DFT results

Task: estimate the r2SCAN+rVV10 result for C17H22O5S in P1.
Answer: number of 2p electrons per carbon atom in filled states 2.7, mean energy of the filled carbon 2p states measured from the valence band edge -5.44 eV, number of 1s electrons per hydrogen atom in filled states 0.7, mean energy of the filled hydrogen 1s states measured from the valence band edge -5.58 eV, number of 2p electrons per oxygen atom in filled states 4.4 and mean energy of the filled oxygen 2p states measured from the valence band edge -4.51 eV